Simulation summary

optB86b-vdW gives Mn4CoPtNi4 (P4/m) (remark: not the ground state) an electronic density of states near the Fermi level (within about 0.2 eV) of 1.031 states/eV per atom, a spin polarization near the Fermi level of 31.31 % and a highest spin moment of any atom of 2.965 μB. PET-OMat-S (machine-learned potential) predicts that K2ZnSe2 (Ibam) has a G_VRH of 10.19 GPa, an E_VRH of 26.28 GPa, a Poisson's ratio (Hill) of 0.289, a longitudinal wave velocity of the polycrystalline aggregate of 3.240 km/s, a transverse elastic wave velocity in the polycrystal of 1.764 km/s and a Debye temperature derived from elastic moduli of 187.4 K. DFT-PBEsol gives BaTi2O5 (Pnma) (+1.5% biaxial strain in the (100) plane, other dimensions held) a calculated smallest valence-to-conduction band gap at the same k-point of 2.970 eV. DFT (r2SCAN) predicts that Ni2AgCu2Al5 (C2/m) (-2.4% biaxial strain in the (010) plane) has a volume per atom of 13.5 Å^3/atom. DFT-PBEsol predicts that Co5Pt2PdNi2 (P4/mmm) has a formation energy of 0.03 eV atom⁻¹. DFT-PBEsol gives ScAgSe2 (R-3m) an electron band mass of 1.12 m_e. DFT (LDA) predicts that TiNbMn4 (F-43m) has a total magnetic moment per atom of 0.25 Bohr magnetons per atom. WC predicts that a sheet of SnSe (+1.5% biaxial strain in its plane) has a strain energy of 3.921 meV/atom and an average in-plane stress (tensile positive) of 0.902 N/m.